Gd4OsBr4 in C2/c, no. 15 | r2SCAN+rVV10 | distance to the convex hull: 0.0 meV per atom | cohesive energy: 4.94 eV/atom | density ρ: 7.24 g cm⁻³ | formation energy with SOC: -1.419 eV/atom
CsCo2ScCl8 in C2/m, no. 12 | r2SCAN+U+rVV10 | electron effective mass me* along the b direction: 11 mₑ | effective electron mass at 2° to the a direction: 22 mₑ
La6PtAs2S3 in C2/m, no. 12 | r2SCAN+rVV10 | calculated fundamental gap including spin–orbit effects: 0.00 eV
K3AlBi2 in Ibam, no. 72 | r2SCAN+rVV10 | calculated spin-orbit-corrected direct band-gap energy: 0.34 eV
BaPd4Ga8 in I4/mmm | r2SCAN | Ba 5p orbital occupancy per atom: 5.9 | Ba 5p-band center vs. EF (occupied states): -13.25 eV | Pd 4d orbital occupancy per atom: 9.3 | Pd 4d-band center vs. EF (occupied states): -3.54 eV | Ga 4s orbital occupancy per atom: 1.1 | Ga 4s-band center vs. EF (occupied states): -6.37 eV
Sr3PdP4 in Immm | r2SCAN | free-carrier plasma energy without interband screening: 1.57 eV | minimum unscreened plasma energy over polarizations: 0.83 eV | lowest bulk plasmon energy: 13.54 eV | total solar absorptance of an opaque surface: 67 % | visible light transmittance of a 10 nm film: 54 % | spectral extent of optical hyperbolicity: 0.01 eV
NaSbBr2Cl4 in P42/m | r2SCAN+rVV10 | average volume of sodium atoms by Bader partitioning: 9.6 Å^3 | average volume of antimony atoms by Bader partitioning: 13.1 Å^3 | average volume of bromine atoms by Bader partitioning: 36.5 Å^3 | average volume of chlorine atoms by Bader partitioning: 30.8 Å^3
K2Cr2PuS6 in C2/m, no. 12 | r2SCAN shifted to the HSE06 gap | refractive index along c* at a wavelength of 589 nm: 2.25 | nb(589 nm): 2.73 | index of refraction along a at a wavelength of 589 nm: 2.81